Calculated properties

- 3C polytype of SiC (F-43m) with germanium substituting for 6.25% of the silicon at a dopant density of 3.0×10²¹ cm⁻³, periodic dopants in charge state q = 0, undoped lattice parameters from r2SCAN, w/o SOC: r2SCAN meta-GGA (remark: not checked against measurements) ΔEV on doping (host-core aligned) 0.015 eV, spectral weight PKm(k) of the valence band edge state 98 %, Ge character of the VBM 2.4 %, ΔEC on doping (host-core aligned) 0.041 eV, CBM spectral weight 98 %, Ge share of the CB edge 4.8 %
- Al-doped SiGe (F-43m, 2.2×10²⁰ cm⁻³, 0.926% of Ge sites substituted), non-SOC calculation, ordered alloy host at its undoped r2SCAN lattice constants, periodic neutral impurity array: TASK on r²SCAN geometries (remark: not checked against measurements) ΔEV on doping (host-core aligned) 0.041 eV, spectral weight PKm(k) of the valence band edge state 98 %, Al character of the VBM 0.8 %, ΔEC on doping (host-core aligned) 0.015 eV, CBM spectral weight 99 %, Al share of the CB edge 0.2 %
- O-site-doped In2O3 (Ia-3) with [Cl]/([Cl] + [O]) = 2.08% (9.5×10²⁰ cm⁻³), periodic dopants in charge state q = 0, undoped lattice parameters from r2SCAN, w/o SOC: LAK on r²SCAN geometries (remark: not checked against measurements) ΔEV on doping (host-core aligned) -0.035 eV, spectral weight PKm(k) of the valence band edge state 97 %, Cl character of the VBM 0.6 %, ΔEC on doping (host-core aligned) -0.002 eV, CBM spectral weight 98 %, Cl share of the CB edge 0.8 %
- Mo-site-doped 2H-MoTe2 (P63/mmc) with an atomic ratio Ta/(Mo + Ta) of 3.12% (4.1×10²⁰ cm⁻³), layered crystal in bulk form, neutral dopant superlattice, r2SCAN+rVV10 cell parameters of the undoped host, SOC excluded: r²SCAN on r²SCAN+rVV10 geometries (remark: not checked against measurements) ΔEV on doping (host-core aligned) 0.037 eV, spectral weight PKm(k) of the valence band edge state 96 %, Ta character of the VBM 2.5 %, ΔEC on doping (host-core aligned) 0.021 eV, CBM spectral weight 98 %, Ta share of the CB edge 0.7 %
- crystalline InP (F-43m) containing 6.25 Bi_P impurities per hundred P sites (1.2×10²¹ cm⁻³), neutral dopants in a periodic supercell, lattice constants fixed at the undoped r2SCAN+rVV10 values, without SOC: HSE06 on r²SCAN geometries (remark: not checked against measurements) ΔEV on doping (host-core aligned) 0.207 eV, spectral weight PKm(k) of the valence band edge state 85 %, Bi character of the VBM 14 %, ΔEC on doping (host-core aligned) 0.026 eV, CBM spectral weight 94 %, Bi share of the CB edge 1.9 %
- Se-doped SnO2 (P42/mnm, 2.08% of O sites substituted, 1.1×10²¹ cm⁻³), periodic array of neutral dopants, at the undoped r2SCAN lattice, site symmetry m, no spin-orbit coupling: HSE06 on r²SCAN geometries (remark: not checked against measurements; another form is close in energy, and other methods may prefer it) ΔEV on doping (host-core aligned) -0.074 eV, spectral weight PKm(k) of the valence band edge state 87 %, Se character of the VBM 0.8 %, ΔEC on doping (host-core aligned) 0.117 eV, CBM spectral weight 96 %, Se share of the CB edge 2.0 %
- SnO2 (P42/mnm) with Cl on 1.04% of the O sites (5.7×10²⁰ cm⁻³), periodic array of neutral dopants, at the undoped r2SCAN lattice, site symmetry mm2, no spin-orbit coupling: LAK on r²SCAN geometries (remark: not checked against measurements; another form is close in energy, and other methods may prefer it) ΔEV on doping (host-core aligned) -0.015 eV, spectral weight PKm(k) of the valence band edge state 97 %, Cl character of the VBM 0.3 %, ΔEC on doping (host-core aligned) -0.013 eV, CBM spectral weight 99 %, Cl share of the CB edge 0.5 %
- 3C-SiC (F-43m) with Al on 3.12% of the Si sites (1.5×10²¹ cm⁻³), periodic array of neutral dopants, at the undoped r2SCAN lattice, no spin-orbit coupling: r2SCAN meta-GGA (remark: not checked against measurements) ΔEV on doping (host-core aligned) 0.091 eV, spectral weight PKm(k) of the valence band edge state 94 %, Al character of the VBM 2.1 %, ΔEC on doping (host-core aligned) 0.078 eV, CBM spectral weight 99 %, Al share of the CB edge 1.5 %
- heavily Sb-doped ZnO (P6₃mc) at a doping level of 5.9×10²⁰ cm⁻³ (1.39% of Zn replaced), neutral impurities periodically arranged on sites of 3m symmetry, undoped crystal's r2SCAN cell dimensions, no spin-orbit interaction: TASK on r²SCAN geometries (remark: not checked against measurements; another form is close in energy, and other methods may prefer it) ΔEV on doping (host-core aligned) -0.008 eV, spectral weight PKm(k) of the valence band edge state 96 %, Sb character of the VBM 0.0 %, ΔEC on doping (host-core aligned) 0.200 eV, CBM spectral weight 82 %, Sb share of the CB edge 5.4 %
- crystalline GaAs (F-43m) containing 6.25 O_As impurities per hundred As sites (1.4×10²¹ cm⁻³), periodic dopants in charge state q = 0, undoped lattice parameters from r2SCAN, w/o SOC: LAK on r²SCAN geometries (remark: not checked against measurements; its carriers are neither clearly free nor bound) ΔEV on doping (host-core aligned) -0.147 eV, spectral weight PKm(k) of the valence band edge state 85 %, O character of the VBM 2.1 %
- InGaZnO4 (R3m) with Tl on 25% of the Ga sites (3.1×10²¹ cm⁻³), crystal with Ga and Zn in separate layers, periodic array of neutral dopants, at the undoped r2SCAN lattice, no spin-orbit coupling: r2SCAN meta-GGA (remark: not checked against measurements) ΔEV on doping (host-core aligned) 0.031 eV, spectral weight PKm(k) of the valence band edge state 94 %, Tl character of the VBM 0.3 %, ΔEC on doping (host-core aligned) -0.325 eV, CBM spectral weight 95 %, Tl share of the CB edge 14 %
- In-doped SiGe (F-43m, 7.3×10²⁰ cm⁻³, 3.12% of Si sites substituted), non-SOC calculation, ordered alloy host at its undoped r2SCAN lattice constants, periodic neutral impurity array: TASK on r²SCAN geometries (remark: not checked against measurements) ΔEV on doping (host-core aligned) 0.177 eV, spectral weight PKm(k) of the valence band edge state 89 %, In character of the VBM 5.1 %, ΔEC on doping (host-core aligned) 0.053 eV, CBM spectral weight 97 %, In share of the CB edge 0.8 %
- Se-doped GaAs (F-43m, 8.1×10²⁰ cm⁻³, 3.7% of As sites substituted), periodic dopants in charge state q = 0, undoped lattice parameters from r2SCAN, w/o SOC: r2SCAN meta-GGA (remark: not checked against measurements) ΔEV on doping (host-core aligned) -0.078 eV, spectral weight PKm(k) of the valence band edge state 98 %, Se character of the VBM 1.7 %, ΔEC on doping (host-core aligned) -0.137 eV, CBM spectral weight 89 %, Se share of the CB edge 3.7 %
- heavily doped InGaZnO4 (R3m) in which 1.4×10²¹ titanium atoms per cm³ replace 11.1% of the zinc atoms, gallium and zinc occupying different crystal layers, neutral dopant superlattice, r2SCAN cell parameters of the undoped host, SOC excluded: LAK on r²SCAN geometries (remark: not checked against measurements) ΔEV on doping (host-core aligned) -0.177 eV, spectral weight PKm(k) of the valence band edge state 72 %, Ti character of the VBM 0.6 %, energy of the minority-spin valence band edge relative to the majority-spin edge 0.002 eV, ΔEC on doping (host-core aligned) 0.015 eV, CBM spectral weight 98 %
- B-doped SiGe (F-43m, 8.7×10²⁰ cm⁻³, 3.7% of Si sites substituted), non-SOC calculation, ordered alloy host at its undoped r2SCAN lattice constants, periodic neutral impurity array: LAK on r²SCAN geometries (remark: not checked against measurements) ΔEV on doping (host-core aligned) 0.088 eV, spectral weight PKm(k) of the valence band edge state 99 %, B character of the VBM 2.1 %, ΔEC on doping (host-core aligned) 0.071 eV, CBM spectral weight 99 %, B share of the CB edge 0.8 %
- In2O3 (space group Ia-3) with 6.25% of the In atoms replaced by La (1.9×10²¹ cm⁻³), ordered array of neutral impurities, 6 nearest-neighbor O, pure host's r2SCAN lattice, local symmetry 2, spin-orbit coupling neglected: TASK on r²SCAN geometries (remark: not checked against measurements; another form is close in energy, and other methods may prefer it) ΔEV on doping (host-core aligned) -0.054 eV, spectral weight PKm(k) of the valence band edge state 94 %, La character of the VBM 2.1 %, ΔEC on doping (host-core aligned) 0.240 eV, CBM spectral weight 90 %, La share of the CB edge 0.7 %
- In2O3 (space group Ia-3) with 6.25% of the In atoms replaced by Ge (1.9×10²¹ cm⁻³), ordered array of neutral impurities, 6 nearest-neighbor O, pure host's r2SCAN lattice, local symmetry -3, spin-orbit coupling neglected: HSE06 on r²SCAN geometries (remark: not checked against measurements; another form is close in energy, and other methods may prefer it) ΔEV on doping (host-core aligned) -0.038 eV, spectral weight PKm(k) of the valence band edge state 89 %, Ge character of the VBM 0.2 %, ΔEC on doping (host-core aligned) -0.356 eV, CBM spectral weight 96 %, Ge share of the CB edge 4.4 %
- Ge (Fd-3m) with N on 1.56% of the Ge sites (6.8×10²⁰ cm⁻³), periodic array of neutral dopants, at the undoped r2SCAN lattice, no spin-orbit coupling, conduction band edge taken at L: TASK on r²SCAN geometries (remark: not checked against measurements) ΔEV on doping (host-core aligned) -0.078 eV, spectral weight PKm(k) of the valence band edge state 92 %, N character of the VBM 1.9 %
- β-Ga2O3 (C2/m) with Cl on 1.11% of the O sites (6.3×10²⁰ cm⁻³), periodic array of neutral dopants, site beside 3 Ga (1 of them tetrahedral), at the undoped r2SCAN lattice, no spin-orbit coupling: r2SCAN meta-GGA (remark: not checked against measurements) ΔEV on doping (host-core aligned) -0.005 eV, spectral weight PKm(k) of the valence band edge state 98 %, Cl character of the VBM 0.6 %, ΔEC on doping (host-core aligned) -0.005 eV, CBM spectral weight 99 %, Cl share of the CB edge 0.5 %
- 3C polytype of SiC (F-43m) with arsenic substituting for 6.25% of the silicon at a dopant density of 3.0×10²¹ cm⁻³, periodic dopants in charge state q = 0, undoped lattice parameters from r2SCAN, w/o SOC: r2SCAN meta-GGA (remark: not checked against measurements) ΔEV on doping (host-core aligned) -0.104 eV, spectral weight PKm(k) of the valence band edge state 99 %, As character of the VBM 1.2 %, ΔEC on doping (host-core aligned) -0.102 eV, CBM spectral weight 99 %, As share of the CB edge 6.7 %
- Ge (Fd-3m) with Tl on 1.56% of the Ge sites (6.8×10²⁰ cm⁻³), periodic array of neutral dopants, at the undoped r2SCAN lattice, no spin-orbit coupling, conduction band edge taken at L: r2SCAN meta-GGA (remark: not checked against measurements) ΔEV on doping (host-core aligned) 0.159 eV, spectral weight PKm(k) of the valence band edge state 91 %, Tl character of the VBM 4.4 %, ΔEC on doping (host-core aligned) 0.051 eV, CBM spectral weight 96 %, Tl share of the CB edge 0.7 %
- heavily doped InGaZnO4 (R3m) in which 3.1×10²¹ antimony atoms per cm³ replace 25% of the gallium atoms, gallium and zinc occupying different crystal layers, neutral dopant superlattice, r2SCAN cell parameters of the undoped host, SOC excluded: r2SCAN meta-GGA (remark: not checked against measurements) ΔEV on doping (host-core aligned) 0.012 eV, spectral weight PKm(k) of the valence band edge state 86 %, Sb character of the VBM 0.3 %
- silicon (space group Fd-3m) substitutionally doped with boron to 3.9×10²⁰ atoms/cm³ (0.781 atomic percent), periodic dopants in charge state q = 0, undoped lattice parameters from r2SCAN, w/o SOC: TASK on r²SCAN geometries (remark: not checked against measurements) ΔEV on doping (host-core aligned) 0.051 eV, spectral weight PKm(k) of the valence band edge state 99 %, B character of the VBM 1.3 %, ΔEC on doping (host-core aligned) 0.038 eV, CBM spectral weight 100 %, B share of the CB edge 0.3 %
- heavily doped InGaZnO4 (R3m) in which 1.4×10²¹ germanium atoms per cm³ replace 11.1% of the gallium atoms, gallium and zinc occupying different crystal layers, neutral dopant superlattice, r2SCAN cell parameters of the undoped host, SOC excluded: TASK on r²SCAN geometries (remark: not checked against measurements) ΔEV on doping (host-core aligned) -0.066 eV, spectral weight PKm(k) of the valence band edge state 98 %, Ge character of the VBM 0.1 %, ΔEC on doping (host-core aligned) -0.192 eV, CBM spectral weight 98 %, Ge share of the CB edge 4.2 %
- H-doped β-Ga2O3 (C2/m, 1.11% of O sites substituted, 6.3×10²⁰ cm⁻³), neutral dopants periodically arranged on Cs sites adjoining 3 Ga (including 1 tetrahedral), undoped lattice constants from r2SCAN, SOC omitted: TASK on r²SCAN geometries (remark: not checked against measurements; another form is close in energy, and other methods may prefer it) ΔEV on doping (host-core aligned) -0.017 eV, spectral weight PKm(k) of the valence band edge state 96 %, H character of the VBM 0.0 %, ΔEC on doping (host-core aligned) 0.032 eV, CBM spectral weight 97 %, H share of the CB edge 0.6 %
- In2O3 (Ia-3) with Ga on 6.25% of the In sites (1.9×10²¹ cm⁻³), periodic array of neutral dopants, site beside 6 O, at the undoped r2SCAN lattice, site symmetry -3, no spin-orbit coupling: r2SCAN meta-GGA (remark: not checked against measurements; another form is close in energy, and other methods may prefer it) ΔEV on doping (host-core aligned) 0.028 eV, spectral weight PKm(k) of the valence band edge state 96 %, Ga character of the VBM 0.5 %, ΔEC on doping (host-core aligned) -0.017 eV, CBM spectral weight 100 %, Ga share of the CB edge 3.2 %
- Ge (Fd-3m) with C on 1.56% of the Ge sites (6.8×10²⁰ cm⁻³), periodic array of neutral dopants, at the undoped r2SCAN lattice, no spin-orbit coupling, conduction band edge taken at L: TASK on r²SCAN geometries (remark: not checked against measurements) ΔEV on doping (host-core aligned) -0.020 eV, spectral weight PKm(k) of the valence band edge state 97 %, C character of the VBM 1.2 %, ΔEC on doping (host-core aligned) -0.105 eV, CBM spectral weight 93 %, C share of the CB edge 1.3 %
- W-site-doped 2H-WSe2 (P63/mmc) with an atomic ratio Ta/(W + Ta) of 3.12% (5.0×10²⁰ cm⁻³), layered crystal in bulk form, neutral dopant superlattice, r2SCAN+rVV10 cell parameters of the undoped host, SOC excluded: TASK on r²SCAN+rVV10 geometries (remark: not checked against measurements) ΔEV on doping (host-core aligned) 0.065 eV, spectral weight PKm(k) of the valence band edge state 96 %, Ta character of the VBM 3.3 %, ΔEC on doping (host-core aligned) 0.025 eV, CBM spectral weight 98 %, Ta share of the CB edge 0.6 %
- GaAs (F-43m) with Te on 3.12% of the As sites (6.9×10²⁰ cm⁻³), periodic array of neutral dopants, at the undoped r2SCAN lattice, no spin-orbit coupling: LAK on r²SCAN geometries (remark: not checked against measurements) ΔEV on doping (host-core aligned) -0.051 eV, spectral weight PKm(k) of the valence band edge state 100 %, Te character of the VBM 2.8 %, ΔEC on doping (host-core aligned) -0.034 eV, CBM spectral weight 96 %, Te share of the CB edge 0.6 %
- 3C polytype of SiC (F-43m) with gallium substituting for 3.7% of the silicon at a dopant density of 1.8×10²¹ cm⁻³, periodic dopants in charge state q = 0, undoped lattice parameters from r2SCAN, w/o SOC: LAK on r²SCAN geometries (remark: not checked against measurements) ΔEV on doping (host-core aligned) 0.216 eV, spectral weight PKm(k) of the valence band edge state 75 %, Ga character of the VBM 7.7 %, ΔEC on doping (host-core aligned) 0.113 eV, CBM spectral weight 98 %, Ga share of the CB edge 2.4 %
- silicon (space group Fd-3m) substitutionally doped with arsenic to 3.9×10²⁰ atoms/cm³ (0.781 atomic percent), periodic dopants in charge state q = 0, undoped lattice parameters from r2SCAN, w/o SOC: HSE06 on r²SCAN geometries (remark: not checked against measurements) ΔEV on doping (host-core aligned) -0.024 eV, spectral weight PKm(k) of the valence band edge state 99 %, As character of the VBM 0.7 %, ΔEC on doping (host-core aligned) -0.048 eV, CBM spectral weight 96 %, As share of the CB edge 2.7 %
- Ti-substituted β-Ga2O3 (C2/m, Ti on Ga sites, Ti/(Ti+Ga) = 4.17 at.%, 1.6×10²¹ cm⁻³), r2SCAN cell dimensions of the dopant-free crystal, periodic neutral dopants on 6-coordinate sites with O ligands, local point group m, spin-orbit effects excluded: r2SCAN meta-GGA (remark: not checked against measurements; dopant states pin the Fermi level, so the carrier count is an estimate) ΔEV on doping (host-core aligned) -0.027 eV, spectral weight PKm(k) of the valence band edge state 99 %, Ti character of the VBM 0.1 %, energy of the minority-spin valence band edge relative to the majority-spin edge -0.001 eV, ΔEC on doping (host-core aligned) 0.117 eV, CBM spectral weight 93 %